Simulation summary

r2SCAN gives Sc4MgCu2Au in R-3m a Fermi-level density of states of 0.82 per eV per atom.
r2SCAN gives Na2NbS3 in P-1 an electric field gradient Vzz at Nb of 4.51 ×10²¹ V/m², a niobium electric field gradient (EFG) asymmetry parameter of 0.59, an absolute value of the nuclear quadrupole coupling constant of niobium of 34.9 MHz and a position of the highest-frequency peak in the niobium NQR spectrum of 5.65 MHz.
HSE06 predicts that HgFeHF6 in P1 has a highest Fe on-site moment magnitude within atom-centered spheres of 4.04 μB and a highest F on-site moment magnitude within atom-centered spheres of 0.12 μB.
r2SCAN gives MoFeNi2 in I-4m2 a volume of 11.9 Å³/atom.
r2SCAN predicts that RbLiTeO3·2H2O in P1 has a number of electrons in occupied 5p states per Te atom of 2.0, a centroid of the occupied Te 5p PDOS (E_VBM = 0) of -3.53 eV, a number of electrons in occupied 2p states per O atom of 5.1 and a centroid of the occupied O 2p PDOS (E_VBM = 0) of -2.63 eV.
r2SCAN predicts that Sc5Pd4Zn in P4/mmm has a Sc 3d projected DOS at the Fermi level (states/eV per Sc atom) of 0.79, a Pd 4d projected DOS at the Fermi level (states/eV per Pd atom) of 0.24 and a Zn 3d projected DOS at the Fermi level (states/eV per Zn atom) of 0.015.
r2SCAN predicts that BaAu4Al8Si in P4mm has a number of electrons in occupied 5p states per Ba atom of 5.9, a Ba 5p-band center vs. EF (occupied states) of -13.40 eV, a number of electrons in occupied 5d states per Au atom of 9.5, an Au 5d-band center vs. EF (occupied states) of -6.05 eV, a number of electrons in occupied 3p states per Al atom of 2.2 and an Al 3p-band center vs. EF (occupied states) of -3.79 eV.
r2SCAN gives Rb3BeF5 in I4/mcm an electron effective mass mn* (density of states) of 0.50 m₀, a CB effective density of states at 300 K of 8.9e+18 cm^-3, a CB1–CB2 separation of 2.22 eV, an effective mass of holes of 4.1 m₀, a density-of-states mass md* for holes of 20 m₀ and a valence-band effective DOS at 300 K of 2.2e+21 cm^-3.
r2SCAN+rVV10 gives K6H2Cl3F in C2/m a number of electrons in occupied 2p states per F atom of 5.8 and a centroid of the occupied F 2p PDOS (E_VBM = 0) of -2.92 eV.
r2SCAN predicts that CaMg3Ge2 in C2/m has a Ca 3d projected DOS at the Fermi level (states/eV per Ca atom) of 0.22, a Ge 4s projected DOS at the Fermi level (states/eV per Ge atom) of 0.030 and a Ge 4p projected DOS at the Fermi level (states/eV per Ge atom) of 0.23.
r2SCAN gives Sc4Ru3Al in R-3m a bare Drude plasma energy of 3.62 eV, a lowest-energy plasmon of 13.06 eV, a Q_LSP (−ε′/ε″) at 633 nm of 0.08, an absorptance averaged over the solar spectrum in the opaque limit of 43 %, a light transmittance τv of a 10 nm layer of 32 % and a hyperbolic bandwidth of 0.00 eV.
r2SCAN+rVV10 gives bismuth-V an average partial charge on bismuth by Bader partitioning of 0.00 e.
r2SCAN predicts that YCu8In3 in R3m has a G of 52.0 GPa, a modulus of elasticity in tension of 136 GPa, a Poisson ratio (ν) of 0.30, a density of 8.64 g cm⁻³, a bulk modulus under hydrostatic loading of 116 GPa and an AU of 0.10.
r2SCAN predicts that SrAg6Si2 in P4/mmm has a Sr 4d projected DOS at the Fermi level (states/eV per Sr atom) of 0.31, an Ag 4d projected DOS at the Fermi level (states/eV per Ag atom) of 0.046 and a Si 3p projected DOS at the Fermi level (states/eV per Si atom) of 0.33.
r2SCAN+rVV10 gives C17H19NO2 in P-1 a number of electrons in occupied 2p states per N atom of 3.5 and a centroid of the occupied N 2p PDOS (E_VBM = 0) of -3.66 eV.
HSE06 gives SrCa3F8 in Pm-3m a theoretical electronic band gap of 9.23 eV.
r2SCAN + spin-orbit coupling gives Ba2AlSbSe5 in Cmc21 a valence-band spin splitting Δv of 15 meV and a spin splitting of the conduction band of 16 meV.
r2SCAN gives Ra2RhNbO6 in Fm-3m a Nb–O nearest-neighbor distance of 2.01 Å, a Rh–O nearest-neighbor distance of 2.09 Å and a Ra–O nearest-neighbor distance of 2.90 Å.
r2SCAN + spin-orbit coupling gives Ca2AcSbO6 in Pc a valence-band spin splitting Δv of 31 meV and a spin splitting of the conduction band of 0.00 meV.
r2SCAN predicts that TiPd8In2 in C2/m has a Fermi-level density of states of 0.50 per eV per atom.
r2SCAN gives Mg6AgZn in I4/mmm a real part of the relative permittivity at 633 nm of -32 and an imaginary relative permittivity (2nk) at 633 nm of 16.
r2SCAN predicts that La2NiZn5 in Cmcm has an interband ε2 at 3 eV of 11 and an interband ε2 at 5 eV of 6.6.
r2SCAN predicts that VNi2Cu in P4/mmm has a reflectance trough wavelength of 570 nm and a reflectivity at the dip wavelength of 58 %.
r2SCAN predicts that LiCaLaS3 in Pnma has an average Bader volume per Li atom of 3.2 Å^3, an average Bader volume per Ca atom of 14.2 Å^3, an average Bader volume per La atom of 20.9 Å^3 and an average Bader volume per S atom of 31.0 Å^3.